Calculated properties

Compound	System	Functional	Remark	Result
the aqueous cleavage of the Hf-O bond of Hf(OH)3-OHf(OH)3 (a cluster model of HfO2) by HCl	3 further explicit waters, etchant at 1 mol/L, its parts already together, a path on which the metal first binds the new group	PBE0-D3(BJ)/SMD//B3LYP-D4	this method missed its lab check; includes the metal's uptake of water; the metal may hold too few waters; forms with a further bridge, which can be much lower, were left out	ΔG of the reactant complex vs. separated reactants (25 °C) -91.4 kJ/mol; ΔG‡(TS1) vs. separated reactants (Hf–Cl formation, 25 °C) -71.6 kJ/mol; Gibbs free energy of the intermediate (bond intact, new non-water ligand on the metal) relative to the separated reactants at 25 °C -111.8 kJ/mol; ΔG of TS2 vs. separated reactants (Hf–O cleavage, 25 °C) -61.8 kJ/mol; Gibbs free energy of the product complex relative to the separated reactants at 25 °C -73.9 kJ/mol
aqueous-phase hydrolysis of the Si-Sn linkage by water in the Si(OH)$_{3}$-SnH$_{3}$ cluster representing SiGeSn	extra explicit H2O: 3, medium: pure water, mechanism: associative	ωB97M-V/C-PCM//B3LYP-D4	this method missed its lab check	ΔG of the reactant complex vs. separated reactants (25 °C) 11.0 kJ/mol; ΔG‡(TS1) vs. separated reactants (Si–O formation, 25 °C) 52.2 kJ/mol; Gibbs free energy at 25 °C of adduct intermediate Int1 referenced to the infinitely separated reactants 50.1 kJ/mol; ΔG of TS2 vs. separated reactants (Si–Sn cleavage, 25 °C) 61.3 kJ/mol; relative free energy of the bond-cleaved second intermediate bearing a new group on its center (25 °C, sum of isolated reactants set to zero) 35.5 kJ/mol; Gibbs free energy of TS3 (Si-O bond formation) relative to the separated reactants at 25 °C 51.5 kJ/mol
the aqueous cleavage of the Si-Si bond of SiH2(OH)-SiH2PH2 (a cluster model of phosphorus-doped silicon) by F⁻	3 further explicit waters, etchant at 1 mol/L, associative path	DLPNO-CCSD(T)/CBS//B3LYP-D4 plus ωB97M-V/SMD solvation	this method missed its lab check	ΔG of the reactant complex vs. separated reactants (25 °C) 21.7 kJ/mol; ΔG‡(TS1) vs. separated reactants (Si–F formation, 25 °C) 52.8 kJ/mol; Gibbs free energy at 25 °C of adduct intermediate Int1 referenced to the infinitely separated reactants 37.2 kJ/mol; relative Gibbs energy of TS2 (Si-Si cleavage, 25 °C, separated reactants = 0) 57.4 kJ/mol; relative free energy of the bond-cleaved second intermediate bearing a new group on its center (25 °C, sum of isolated reactants set to zero) 44.7 kJ/mol; relative Gibbs energy of the third transition state (hydrogen transfer, 25 °C, separated reactants = 0) 46.7 kJ/mol
wet-chemical scission of the zirconium silicate model compound Zr(OH)$_{3}$–OSi(OH)$_{3}$ at its Zr–O linkage by HF combined with H$_{3}$O⁺ in aqueous medium	via initial addition of the incoming ligand to the metal, 1 M etchant as a preformed complex, 3 added explicit waters	ωB97M-V/C-PCM//B3LYP-D4	this method missed its lab check; includes the metal's uptake of water; the metal may hold too few waters; forms with a further bridge, which can be much lower, were left out	ΔG of the reactant complex vs. separated reactants (25 °C) -91.5 kJ/mol; ΔG‡(TS1) vs. separated reactants (Zr–F formation, 25 °C) -61.6 kJ/mol; G(first intermediate) − G(separated reactants) at 25 °C (intermediate with the bond intact and a new non-water group on the metal) -150.8 kJ/mol; ΔG(separated reactants → TS2) at 25 °C with 2 H transfers in TS2 -98.0 kJ/mol; Gibbs free energy of the second intermediate (bond intact, new non-water ligand on the metal) relative to the separated reactants at 25 °C -112.8 kJ/mol; G(TS3, Zr-O breaking) − ΣG(isolated reactants) at 25 °C -60.4 kJ/mol
Hf–O bond cleavage in Hf(OH)$_{3}$-OHf(OH)$_{3}$ (a cluster model of HfO$_{2}$) by HF$_{2}$⁻ in aqueous solution	2 additional explicit waters, etchant concentration 1 mol/L, via initial coordination of the entering group to the metal	ωB97M-V/C-PCM//B3LYP-D4	this method missed its lab check; includes the metal's uptake of water; the metal may hold too few waters; forms with a further bridge, which can be much lower, were left out	ΔG of the reactant complex vs. separated reactants (25 °C) -59.6 kJ/mol; ΔG‡(TS1) vs. separated reactants (Hf–F formation, 25 °C) -59.4 kJ/mol; G(first intermediate) − G(separated reactants) at 25 °C (intermediate with the bond intact and a new non-water group on the metal) -144.4 kJ/mol; relative Gibbs energy of TS2 (hydrogen transfer, 25 °C, separated reactants as zero) -129.0 kJ/mol; Gibbs free energy of the second intermediate (bond intact, new non-water ligand on the metal) relative to the separated reactants at 25 °C -149.8 kJ/mol; Gibbs free energy of TS3 (Hf-F bond formation) relative to the separated reactants at 25 °C -131.0 kJ/mol
the aqueous cleavage of the Si-Cl bond of Si(SiH3)3-Cl (a cluster model of silicon after a halogen's etch) by water (helped by NH3)	3 further explicit waters, etchant at 1 mol/L, associative path	LC-ωPBE-D3(BJ)/SMD//B3LYP-D4	this method missed its lab check	ΔG of the reactant complex vs. separated reactants (25 °C) 25.4 kJ/mol; relative Gibbs energy of the intermediate adduct (25 °C, separated reactants taken as zero) 22.0 kJ/mol; Gibbs free energy of the product complex relative to the separated reactants at 25 °C -40.0 kJ/mol
HF-mediated water attack that cleaves the Si–O bond of Si(CH$_{3}$)$_{3}$-OSiH$_{3}$ (a molecular model of a low-κ organosilicate) in aqueous solution	direct reaction in 1 M etchant without forming an adduct, 3 extra explicit solvent waters	r²SCAN-D4/SMD//B3LYP-D4	this method missed its lab check	ΔG of the reactant complex vs. separated reactants (25 °C) 23.2 kJ/mol; Gibbs free energy of the transition state (Si–O formation, Si–O cleavage and 5 H transfers) relative to the separated reactants at 25 °C 106.7 kJ/mol; Gibbs free energy of the product complex relative to the separated reactants at 25 °C 35.3 kJ/mol
aqueous Si–N hydrolysis of the Si(NH$_{2}$)(OH)$_{2}$-NH$_{2}$ cluster model of SiN_x with water as the attacking species	extra explicit H2O: 3, medium: pure water, mechanism: associative	ωB97M-V/C-PCM//B3LYP-D4	this method missed its lab check	ΔG of the reactant complex vs. separated reactants (25 °C) 11.0 kJ/mol; ΔG‡(TS1) vs. separated reactants (Si–O formation, 25 °C) 62.3 kJ/mol; Gibbs free energy at 25 °C of adduct intermediate Int1 referenced to the infinitely separated reactants 61.6 kJ/mol; relative Gibbs energy of TS2 (hydrogen transfer, 25 °C, separated reactants as zero) 62.4 kJ/mol; relative free energy at 25 °C of the adduct formed as the second intermediate, with the sum of the isolated reactants set to zero 58.5 kJ/mol; free energy of adduct intermediate IM3 with respect to the isolated reactants at 25 °C -2.8 kJ/mol
Si–N bond cleavage by H2O, aided by H$_{2}$PO$_{4}$⁻(aq), in the Si(NHSiH$_{3}$)$_{2}$(OH)-NHSiH$_{3}$ cluster model of silicon nitride	1 M etchant, 3 more waters treated explicitly, associative channel	ωB97M-V/C-PCM//B3LYP-D4	this method missed its lab check	ΔG of the reactant complex vs. separated reactants (25 °C) 19.8 kJ/mol; ΔG‡(TS1) vs. separated reactants (Si–O formation, 25 °C) 82.1 kJ/mol; Gibbs free energy at 25 °C of adduct intermediate Int1 referenced to the infinitely separated reactants 69.8 kJ/mol; relative Gibbs energy of TS2 (hydrogen transfer, 25 °C, separated reactants as zero) 66.4 kJ/mol; relative free energy at 25 °C of the adduct formed as the second intermediate, with the sum of the isolated reactants set to zero 41.7 kJ/mol; Gibbs free energy of the product complex relative to the separated reactants at 25 °C -19.2 kJ/mol
the aqueous cleavage of the Ge-Ge bond of Ge(GeH3)F2-GeH3 (a cluster model of germanium) by HF	3 further explicit waters, etchant at 1 mol/L, direct path with no adduct	PBE0-D3(BJ)/SMD//B3LYP-D4	this method missed its lab check	ΔG of the reactant complex vs. separated reactants (25 °C) 26.8 kJ/mol; G$_{rel}$ of the intermediate after bond scission and attachment of a new group to the center (25 °C, reference: separated reactants) 140.9 kJ/mol; ΔG(separated reactants → TS2) at 25 °C with 2 H transfers in TS2 145.0 kJ/mol; Gibbs free energy of the product complex relative to the separated reactants at 25 °C 30.2 kJ/mol
aqueous cleavage of the Si-Br bond of Si(SiH3)3-Br (a cluster model of silicon after a halogen's etch) by water (helped by F⁻)	1 M etchant, 3 more waters treated explicitly, associative channel	LC-ωPBE-D3(BJ)/SMD//B3LYP-D4	this method missed its lab check	ΔG of the reactant complex vs. separated reactants (25 °C) 31.0 kJ/mol; relative Gibbs energy of the intermediate adduct (25 °C, separated reactants taken as zero) 14.4 kJ/mol; Gibbs free energy of the product complex relative to the separated reactants at 25 °C -20.3 kJ/mol
Al–O bond cleavage in Al(OH)$_{2}$(H$_{2}$O)-OAl(OH)$_{2}$(H$_{2}$O) (a cluster model of Al$_{2}$O$_{3}$) by H$_{2}$SO$_{4}$ in aqueous solution	via initial addition of the incoming ligand to the metal, 1 M etchant as a preformed complex, 3 added explicit waters	ωB97M-V/C-PCM//B3LYP-D4	this method missed its lab check; includes the metal's uptake of water; the metal may hold too few waters; forms with a further bridge, which can be much lower, were left out	ΔG of the reactant complex vs. separated reactants (25 °C) -31.5 kJ/mol; Gibbs free energy of the intermediate (bond intact, new non-water ligand on the metal) relative to the separated reactants at 25 °C -122.0 kJ/mol; Gibbs free energy of TS2 (Al–O bond cleavage with 2 H transfers) relative to the separated reactants at 25 °C -46.5 kJ/mol; Gibbs free energy of the product complex relative to the separated reactants at 25 °C -65.1 kJ/mol
silicon–hydrogen bond cleavage in SiH$_{3}$-H by HF under aqueous conditions	1 M etchant, 3 more waters treated explicitly, associative channel	PBE0-D3(BJ)/SMD//B3LYP-D4	this method missed its lab check	ΔG of the reactant complex vs. separated reactants (25 °C) 24.2 kJ/mol; relative Gibbs energy of the intermediate adduct (25 °C, separated reactants taken as zero) 81.3 kJ/mol; Gibbs free energy of the product complex relative to the separated reactants at 25 °C -34.6 kJ/mol
OH⁻-induced splitting of the Si–Si linkage in SiH(SiH$_{3}$)$_{2}$-SiH$_{3}$ (a molecular model of silicon) in water with N(CH$_{3}$)$_{4}$⁺ present	3 extra explicit H2O, [preassociated etchant] = 1 M, associative mechanism	ωB97M-V/C-PCM//B3LYP-D4	this method missed its lab check	ΔG of the reactant complex vs. separated reactants (25 °C) 34.7 kJ/mol; ΔG‡(TS1) vs. separated reactants (Si–O formation, 25 °C) 36.7 kJ/mol; Gibbs free energy at 25 °C of adduct intermediate Int1 referenced to the infinitely separated reactants 17.5 kJ/mol; relative Gibbs energy of TS2 (Si-Si cleavage, 25 °C, separated reactants = 0) 37.6 kJ/mol; relative free energy of the bond-cleaved second intermediate bearing a new group on its center (25 °C, sum of isolated reactants set to zero) 34.3 kJ/mol; Gibbs free energy of the product complex relative to the separated reactants at 25 °C -69.5 kJ/mol
Ge–Ge scission by HF in aqueous media (germanium modeled as the GeH(GeH$_{3}$)F–GeH$_{3}$ cluster)	1 M etchant, 3 more waters treated explicitly, associative channel	ωB97M-V/C-PCM//B3LYP-D4	this method missed its lab check	ΔG of the reactant complex vs. separated reactants (25 °C) 39.2 kJ/mol; Gibbs free energy at 25 °C of adduct intermediate Int1 referenced to the infinitely separated reactants 55.8 kJ/mol; relative free energy of the bond-cleaved second intermediate bearing a new group on its center (25 °C, sum of isolated reactants set to zero) 165.9 kJ/mol; Gibbs free energy of the product complex relative to the separated reactants at 25 °C 16.2 kJ/mol
H$_{3}$PO$_{4}$-assisted Si(NHSiH$_{3}$)$_{2}$(OH)-NHSiH$_{3}$ + H2O reaction (aqueous Si–N cleavage, silicon nitride cluster model)	1 M etchant, 3 more waters treated explicitly, associative channel	r²SCAN-D4/SMD//B3LYP-D4	this method missed its lab check	ΔG of the reactant complex vs. separated reactants (25 °C) 28.4 kJ/mol; ΔG‡(TS1) vs. separated reactants (Si–O formation, 25 °C) 45.9 kJ/mol; Gibbs free energy at 25 °C of adduct intermediate Int1 referenced to the infinitely separated reactants 10.6 kJ/mol; relative Gibbs energy of TS2 (hydrogen transfer, 25 °C, separated reactants as zero) 16.5 kJ/mol; relative free energy at 25 °C of the adduct formed as the second intermediate, with the sum of the isolated reactants set to zero 8.2 kJ/mol; Gibbs free energy of TS3 (Si-O bond formation) relative to the separated reactants at 25 °C 54.8 kJ/mol
cleavage of the Si–N bond of the silicon nitride cluster model SiF$_{3}$-N(SiH$_{3}$)$_{2}$ by HF in aqueous solution	1 M etchant, 3 more waters treated explicitly, associative channel	LC-ωPBE-D3(BJ)/SMD//B3LYP-D4	this method missed its lab check	ΔG of the reactant complex vs. separated reactants (25 °C) 33.8 kJ/mol; ΔG$_{TS1}$ vs. isolated reactants (Si–F bond making plus 2 H transfers, T = 25 °C) 35.6 kJ/mol; Gibbs free energy at 25 °C of adduct intermediate Int1 referenced to the infinitely separated reactants 0.6 kJ/mol; relative Gibbs energy of TS2 (hydrogen transfer, 25 °C, separated reactants as zero) 21.2 kJ/mol; relative free energy at 25 °C of the adduct formed as the second intermediate, with the sum of the isolated reactants set to zero 2.7 kJ/mol; Gibbs free energy of TS3 (Si-O bond formation) relative to the separated reactants at 25 °C 19.8 kJ/mol
the aqueous cleavage of the Si-C bond of Si(OH)3-CH3 (a cluster model of a low-k organosilicate) by F⁻	3 further explicit waters, etchant at 1 mol/L, associative path	ωB97M-V/C-PCM//B3LYP-D4	this method missed its lab check	ΔG of the reactant complex vs. separated reactants (25 °C) 1.1 kJ/mol; ΔG‡(TS1) vs. separated reactants (Si–F formation, 25 °C) 52.4 kJ/mol; relative Gibbs energy of the intermediate adduct (25 °C, separated reactants taken as zero) 40.9 kJ/mol; Gibbs free energy of TS2 (Si–C bond cleavage with H transfer) relative to the separated reactants at 25 °C 150.0 kJ/mol; Gibbs free energy of the product complex relative to the separated reactants at 25 °C -63.2 kJ/mol
the aqueous cleavage of the Si-O bond of Si(OSiH3)(OH)2-OSiH3 (a cluster model of SiO2) by H2O2 (keeping its O-O bond)	3 further explicit waters, etchant at 1 mol/L, associative path	r²SCAN-D4/SMD//B3LYP-D4	this method missed its lab check	ΔG of the reactant complex vs. separated reactants (25 °C) 12.8 kJ/mol; activation free energy ΔG‡ from the isolated reactants to TS1 at 25 °C (H transfer with formation of the Si-O bond) 59.6 kJ/mol; Gibbs free energy at 25 °C of adduct intermediate Int1 referenced to the infinitely separated reactants 57.3 kJ/mol; relative Gibbs energy of TS2 (hydrogen transfer, 25 °C, separated reactants as zero) 69.9 kJ/mol; relative free energy at 25 °C of the adduct formed as the second intermediate, with the sum of the isolated reactants set to zero 72.1 kJ/mol; G(TS3, Si-O breaking) − ΣG(isolated reactants) at 25 °C 77.5 kJ/mol
aqueous cleavage of the Hf-N bond of Hf(NH2)3-NHHf(NH2)3 (a cluster model of a nitrogen-rich nitride of Hf) by HF2⁻	3 additional explicit waters, etchant concentration 1 mol/L, via initial coordination of the entering group to the metal	PBE0-D3(BJ)/SMD//B3LYP-D4	this method missed its lab check; includes the metal's uptake of water; the metal may hold too few waters; forms with a further bridge, which can be much lower, were left out	ΔG of the reactant complex vs. separated reactants (25 °C) -304.5 kJ/mol; G(first intermediate) − G(separated reactants) at 25 °C (intermediate with the bond intact and a new non-water group on the metal) -365.1 kJ/mol; Gibbs energy at 25 °C of the second transition state, where the hafnium–fluorine bond forms, referenced to infinitely separated reactants -316.3 kJ/mol; Gibbs free energy of the second intermediate (bond intact, new non-water ligand on the metal) relative to the separated reactants at 25 °C -378.9 kJ/mol; relative Gibbs energy of the third transition state (hydrogen transfer, 25 °C, separated reactants = 0) -364.7 kJ/mol; third-intermediate free energy relative to infinitely separated reactants (non-water ligand added to the metal, bond still intact, T = 25 °C) -378.0 kJ/mol
the aqueous cleavage of the Si-C bond of Si(OH)3-CH(SiH3)2 (a cluster model of SiC or SiCO) by water	3 further explicit waters, in pure water, associative path	LC-ωPBE-D3(BJ)/SMD//B3LYP-D4	this method missed its lab check	ΔG of the reactant complex vs. separated reactants (25 °C) 14.0 kJ/mol; relative Gibbs energy of the intermediate adduct (25 °C, separated reactants taken as zero) 107.8 kJ/mol; Gibbs free energy change from the separate reactants to transition state 2 (Si–C bond rupture with 3 H transfers) at 25 °C 161.8 kJ/mol; Gibbs free energy of the product complex relative to the separated reactants at 25 °C -59.4 kJ/mol
the aqueous cleavage of the Ge-O bond of Ge(OH)3-OSiH3 (a cluster model of SiGe's oxide) by acetic acid	3 further explicit waters, etchant at 1 mol/L, associative path	LC-ωPBE-D3(BJ)/SMD//B3LYP-D4	this method missed its lab check	ΔG of the reactant complex vs. separated reactants (25 °C) 23.2 kJ/mol; Gibbs free energy at 25 °C of adduct intermediate Int1 referenced to the infinitely separated reactants 40.8 kJ/mol; relative Gibbs energy of TS2 (hydrogen transfer, 25 °C, separated reactants as zero) 54.5 kJ/mol; relative free energy at 25 °C of the adduct formed as the second intermediate, with the sum of the isolated reactants set to zero 53.6 kJ/mol; G(TS3, Ge-O breaking) − ΣG(isolated reactants) at 25 °C 55.6 kJ/mol; Gibbs free energy of the product complex relative to the separated reactants at 25 °C 37.3 kJ/mol
the aqueous oxidation of the Si-H bond of Si(SiH3)3-H (a cluster model of silicon) by H2O2 with H3O⁺	3 further explicit waters, etchant at 1 mol/L, its parts already together, one-step oxidation	ωB97M-V/C-PCM//B3LYP-D4	this method missed its lab check	ΔG of the reactant complex vs. separated reactants (25 °C) 29.6 kJ/mol; Gibbs free energy of the product complex relative to the separated reactants at 25 °C -388.8 kJ/mol
scission of the B–O bond in the borosilicate glass model cluster B(OH)F-OSi(OH)$_{3}$ by aqueous OH⁻	1 M etchant, 3 more waters treated explicitly, associative channel	ωB97M-V/SMD//B3LYP-D4	this method missed its lab check	ΔG of the reactant complex vs. separated reactants (25 °C) -31.1 kJ/mol; activation free energy ΔG‡ from the isolated reactants to TS1 at 25 °C (H transfer with formation of the B-O bond) -13.9 kJ/mol; relative Gibbs energy of the intermediate adduct (25 °C, separated reactants taken as zero) -71.4 kJ/mol; ΔG of TS2 vs. separated reactants (B–O cleavage, 25 °C) -7.5 kJ/mol; Gibbs free energy of the product complex relative to the separated reactants at 25 °C -61.0 kJ/mol